DFT results

O dangling bond (backed by one Si) with added H near the interface of amorphous SiO2 on monolayer MoS2, 2.4 Å into the amorphous SiO2 from interface 2 by HISS (remark: one site in one model; a lower structure may be missing; the same calculation in HSE06 missed its lab check) => energy required to remove the H atom to a free neutral atom at fixed defect charge 0 5.46 eV, Eb (>0 bound, free H atom reference) with EF at the VBM of ML MoS2 5.46 eV, H binding energy vs. the free atom, positive when bound, EF at the 1L-MoS2 mid-gap 5.16 eV, Eb (>0 bound, free H atom reference) with EF at the CBM of ML MoS2 4.09 eV
V_O with added H near the a-ZrO2/a-Al2O3 interface, 0.1 Å into the amorphous Al2O3 from interface 1 by HSE06 (remark: one site in one model; a nearby site is lower; a lower state of another sort isn't counted; not checked against measurements) => energy required to remove the H atom to a free neutral atom at fixed defect charge 0 3.43 eV
N on C's site with added H near the interface of nitrided SiO2 on the polar faces of 4H-SiC, 6.4 Å into the 4H-SiC from interface 1, the Si face, (0001), of 4H-SiC against nitrided SiO2 by HSE06 (remark: one site in one model; its depth differs with its charge; not checked against measurements) => binding energy relative to an isolated H atom (positive if bound) with the Fermi level at the 4H-SiC valence band maximum 1.23 eV
N_O-H complex near the a-Al2O3/a-InGaZnO4 interface, 2.7 Å into the amorphous InGaZnO4 from interface 2 by HISS (remark: one site in one model; the defect moves or rebonds away from this site; an unsure charge correction; includes a wider rearrangement of the stack; not checked against measurements) => energy required to remove the H atom to a free neutral atom at fixed defect charge +4 3.05 eV